According to PBEsol, SrAl2ZrO6 (strontium aluminum zirconium oxide) [No. 155] (remark: without LO-TO splitting) has a highest Γ-point phonon frequency of 780 cm^-1.